First-principles data

hexagonal Nd2O3 ((0001) plane strained biaxially by +0.5%) was studied in DFT-PBEsol, where its (0001) out-of-plane strain equals -0.579 %. Within DFT-PBEsol, Ga3Al2As4Sb (R3m) ((0001) plane strained biaxially by +1.6%) is found to have a (0001) out-of-plane strain of -0.770 %. Hf5CuSn3 (P63/mcm) (+2% biaxial strain in the (0001) plane) was studied in DFT-PBEsol, where its (0001) out-of-plane strain equals -1.015 %. Within DFT-PBEsol, ScLuO3 (P3m1) ((0001) plane strained biaxially by +0.8%) is found to have a (0001) out-of-plane strain of -0.923 %.